Simulation summary

hexagonal Au₃Zn (P6̄m2) / optB86b-vdW / lowest optical phonon at the zone centre (negative if imaginary) 39.92 cm⁻¹
MoRuIrO6 (P3m1), -0.5% biaxial strain in the (0001) plane / r2SCAN / lowest optical phonon at the zone centre (negative if imaginary) 152.2 cm⁻¹
trigonal BeZn₅S₆ (P3m1) / PET-MAD-S 1.6 (machine-learned potential) / lowest optical phonon at the zone centre (negative if imaginary) 44.75 cm⁻¹ / mean lattice thermal conductivity at 300 K 19.33 W/(m K) / lattice thermal conductivity across the c axis at 300 K 21.27 W/(m K) / lattice thermal conductivity along the c axis at 300 K 15.45 W/(m K) / mean lattice thermal conductivity at 300 K with a single isotope of each element 20.94 W/(m K)
BaRh2As2 (I4/mmm), on the lattice of BaRh2P2 / PBEsol / lowest optical phonon at the zone centre (negative if imaginary) 101.3 cm⁻¹
Co2FeAl (Fm-3m), +1.5% uniaxial strain along [111], other dimensions held / PBEsol / lowest optical phonon at the zone centre (negative if imaginary) 232.9 cm⁻¹
rhombohedral ordered In₀.₅Al₀.₅P₀.₂₅Sb₀.₇₅ (R3m) / PBEsol / lowest optical phonon at the zone centre (negative if imaginary) 27.81 cm⁻¹
rhombohedral W₂NiAl₃ (R3̄m), ε = -4.5% along [0001], all other strain components zero / HSE06 / lowest optical phonon at the zone centre (negative if imaginary) 119.5 cm⁻¹
tetragonal ordered CdSn₀.₅Si₀.₅N₂ (I4̄), at the lattice parameters of Zn₂SnSiN₄ / r2SCAN / lowest optical phonon at the zone centre (negative if imaginary) 90.37 cm⁻¹ / mean electronic relative permittivity 5.697 / long-wavelength refractive index (mean over directions) 2.387
hcp metallic silver, biaxial ε_∥ = -2%, (112̄0) plane / PET-OMat-S (machine-learned potential) / lowest optical phonon at the zone centre (negative if imaginary) 62.37 cm⁻¹
orthorhombic NbPt (Amm2) / PBEsol / lowest optical phonon at the zone centre (negative if imaginary) 78.36 cm⁻¹
rhombohedral YGaH₆ (R3̄m), biaxial ε_∥ = -1%, (0001) plane / HSE06 / lowest optical phonon at the zone centre (negative if imaginary) -455.9 cm⁻¹
orthorhombic Nb₅Al₃ (Cmmm) / PET-MAD-S 1.6 (machine-learned potential) / lowest optical phonon at the zone centre (negative if imaginary) 138.9 cm⁻¹
Ir2NiCoAl4 (Cmmm) / PBEsol / lowest optical phonon at the zone centre (negative if imaginary) 119.0 cm⁻¹ / electron-phonon coupling constant λ 0.204 / electrons' mean free path at 300 K 20.31 nm
tetragonal AgAl₃Sb₂Te₂ (P4̄m2) / r2SCAN / lowest optical phonon at the zone centre (negative if imaginary) 34.18 cm⁻¹ / mean lattice thermal conductivity at 300 K 3.954 W/(m K) / lattice thermal conductivity across the c axis at 300 K 5.106 W/(m K) / lattice thermal conductivity along the c axis at 300 K 1.652 W/(m K) / mean lattice thermal conductivity at 300 K with a single isotope of each element 3.998 W/(m K)
tetragonal LaMo₂Sn₂C (P4/mmm) / PET-OMAD-S (machine-learned potential) / lowest optical phonon at the zone centre (negative if imaginary) -64.09 cm⁻¹
rhombohedral Sr₂NaO₂Br (R3̄m) / r2SCAN / lowest optical phonon at the zone centre (negative if imaginary) 38.12 cm⁻¹ / mean electronic relative permittivity 3.128 / long-wavelength refractive index (mean over directions) 1.769 / birefringence (extraordinary less ordinary index) -0.069
monoclinic Tl₃In₂Cl₂Br₃ (Cm), biaxial ε_∥ = +2.4%, (001) plane / HSE06 / lowest optical phonon at the zone centre (negative if imaginary) 20.47 cm⁻¹
cubic TiCoCuIn (F4̄3m) / PBEsol / lowest optical phonon at the zone centre (negative if imaginary) 121.0 cm⁻¹
orthorhombic HfNbN₂ (Pmm2) / PET-MAD-S 1.6 (machine-learned potential) / lowest optical phonon at the zone centre (negative if imaginary) 166.0 cm⁻¹
BaGeTeO6 (P-6c2) / r2SCAN / lowest optical phonon at the zone centre (negative if imaginary) 55.52 cm⁻¹ / mean electronic relative permittivity 3.256 / long-wavelength refractive index (mean over directions) 1.804 / birefringence (extraordinary less ordinary index) -0.109
cubic barium aluminum tantalate (Ba₂AlTaO₆) (Fm3̄m), ε_[001] = +1.5%, uniaxial / PBEsol / lowest optical phonon at the zone centre (negative if imaginary) 131.2 cm⁻¹ / mean lattice thermal conductivity at 300 K 8.105 W/(m K) / lattice thermal conductivity across the c axis at 300 K 8.304 W/(m K) / lattice thermal conductivity along the c axis at 300 K 7.708 W/(m K) / mean lattice thermal conductivity at 300 K with a single isotope of each element 8.133 W/(m K)
CdWN2 (P63mc), on the lattice of ZnWN2 / HSE06 / lowest optical phonon at the zone centre (negative if imaginary) -56.08 cm⁻¹
cubic ordered Lu₃Al₀.₅Ga₀.₅N (Fm3̄m) / r2SCAN / lowest optical phonon at the zone centre (negative if imaginary) 38.12 cm⁻¹
Zr2Se (P63/mmc), +1.5% biaxial strain in the (11-20) plane / PBEsol / lowest optical phonon at the zone centre (negative if imaginary) 76.64 cm⁻¹